Simulation summary

- ordered CdBr1.25Cl0.75 (Pm): rVV10 volume per atom 28.0 Å3/atom
- SrNa2Br4 (C2/m): PET-OMAD-S (machine-learned potential) ΘD (elastic) 132.9 K
- RbGeSbBr6 (P312), uniaxially strained by -1% along [0001]: DD-PBE0 calculated smallest direct gap 4.218 eV
- ordered MgCl1.5Br0.5 (Pmm2): rVV10 lowest ω_opt(Γ) (< 0 if imaginary) 48.86 1/cm
- CdCa2Se2F2 (P-4m2): PBEsol volume per atom 19.5 Å3/atom
- ZnHgCd2Te4 (Cm): r²SCAN conduction-band effective mass 0.07 mₑ
- Y4Se3OF4 (I4mm): r²SCAN ⟨ε∞⟩ 5.072, zero-frequency electronic refractive index (directional average) 2.252, birefringence Δn (ne − no) -0.263
- Cs2Pd2PtSe4 (Fmmm), -0.75% biaxial strain in the (010) plane: r²SCAN (remark: without LO-TO splitting) highest-frequency Γ mode without LO–TO splitting 241 1/cm